Within r2SCAN, monoclinic AgZr₂Sc [Cm] is found to have a NN Sc–Ag separation of 2.84 Å and a NN Zr–Ag separation of 2.95 Å.
tetragonal Ti₄MnN₅ [I4/mmm] was studied in r2SCAN, where its NN Mn–N separation equals 2.11 Å and its NN Ti–N separation equals 2.11 Å.
Within r2SCAN, SrPdGa2 [Cmcm] is found to have a NN Pd–Ga separation of 2.58 Å and a NN Sr–Pd separation of 3.05 Å.
tetragonal Ru₂SrGeAs [I4mm] was studied in r2SCAN, where its NN Ru–As separation equals 2.42 Å, its NN Ru–Ge separation equals 2.43 Å and its NN Sr–As separation equals 3.35 Å.
K3Nb3O6(BO3)2 [P-62m] was studied in r2SCAN, where its NN B–O separation equals 1.37 Å, its NN Nb–O separation equals 1.94 Å and its NN K–O separation equals 2.79 Å.
Within r2SCAN, monoclinic PtCu₂Y₂Ra₃O₁₀ [C2/m] is found to have a NN Cu–O separation of 1.96 Å, a NN Pt–O separation of 2.01 Å, a NN Y–O separation of 2.28 Å and a NN Ra–O separation of 2.57 Å.
Within r2SCAN+U, monoclinic Mn₂Sr₄O₇ [P2₁/c] is found to have a NN Mn–O separation of 1.86 Å and a NN Sr–O separation of 2.48 Å.
Within r2SCAN, Sc3RhIn2 [Cmmm] is found to have a NN Sc–Rh separation of 2.71 Å and a NN Sc–In separation of 2.93 Å.